Simulation summary

Formula; Space group; System; Functional; Remark; E_surf [J m⁻²]
(110) GaOTi₃ surface; Cmcm, No. 63; 5.9-Å-thick slab; HSE06; doubtful: it includes the strain energy of another functional's geometry; 2.1
(100) AuInLaZn₂ surface; I4̄m2, No. 119; 6.5-Å-thick slab; SevenNet-l3i5 (machine-learned potential); -; 0.6
(010) Pt₂SnSr₂ surface; C2/c, No. 15; 8.9-Å-thick slab; SevenNet-l3i5 (machine-learned potential); -; 0.6
(100) AlBaGa₃ surface; I4mm, No. 107; 11.4-Å-thick slab; HSE06; doubtful: it includes the strain energy of another functional's geometry; 0.8
(010) Mg₃S₂Se surface; Cc, No. 9; 6.1-Å-thick slab; r2SCAN; -; 0.6
MnFe2Ni; P3m1; (11-20) surface, 6.1 Å film; r2SCAN; doubtful: the cells may differ in a second way, such as a distortion that only some of them made, so their differences needn't come from the stated change; 1.8
PtCoGe; P3m1; (11-20) surface, 6.1 Å film; HSE06; doubtful: it includes the strain energy of another functional's geometry; 0.8
(112̄0) CMo₂Si surface; P6̄m2, No. 187; 7.4-Å-thick slab; PBEsol; -; 2.7
(110) BeCd₂O₃ surface; Cmc2₁, No. 36; 10.0-Å-thick slab; HSE12; doubtful: it includes the strain energy of another functional's geometry; 1.9
(001) PtRu₆Ta₅ surface; Immm, No. 71; 12.7-Å-thick slab; HSE06; doubtful: it includes the strain energy of another functional's geometry; 3.0
(110) GeMgPdPt surface; F4̄3m, No. 216; 4.4-Å-thick slab; PBEsol; -; 0.9
(100) Al₄As₂GaSb₃ surface; I4̄m2, No. 119; 4.2-Å-thick slab; PET-OMat-S+D3(BJ) (machine-learned potential); -; 0.7
Au2Cu2Sn; P4/mbm; (100) surface, 13.8 Å film; r2SCAN; -; 1.0
(110) Mg₄ScSe₅ surface; I4/mmm, No. 139; 10.8-Å-thick slab; HSE06; doubtful: it includes the strain energy of another functional's geometry; 0.4
BaMg2Ga6; Immm; (100) surface, 4.3 Å film; PBEsol; -; 0.7
(100) MnSb₂Sr surface; P4/nmm, No. 129; 4.4-Å-thick slab; SCAN+rVV10; "not the ground state; doubtful: it includes the strain energy of another functional's geometry"; 0.7